Simulation summary

WS2 (Pnnm); r²SCAN+rVV10; bulk modulus K 91 GPa [experiment: WS2 (P63/mmc): bulk modulus = 61 GPa]
vaterite LuBO3 (C2/c); r2SCAN meta-GGA; bulk modulus K 188 GPa
NiTeSe (Pnma, orthorhombic); DFT (PBEsol); bulk modulus K 90 GPa
magnesium metavanadate (C2/c, monoclinic); r²SCAN+U; bulk modulus K 8 GPa
ordered Ga₀.₂₅Al₀.₇₅N (R3m, rhombohedral); r2SCAN meta-GGA; bulk modulus K 207 GPa
HgZn₂PdO₄ (P2/m, monoclinic); r2SCAN meta-GGA; bulk modulus K 37 GPa
NbBe2C2 (P63/mmc); r2SCAN meta-GGA; bulk modulus K 251 GPa
Li₅Cr₂V₅O₁₂ (P1, triclinic); r²SCAN+U; bulk modulus K 153 GPa